Compound & Symmetry & Functional & Wire grid polarizer contrast ratio at 365 nm [dB] & Pass-axis transmittance of the wire grid at 365 nm [%] \\
\hline
MgZnSn$_{2}$As$_{4}$ & No. 82 & Meep, on r2SCAN+rVV10 with the gap of HSE06 & 22.5 & 69 \\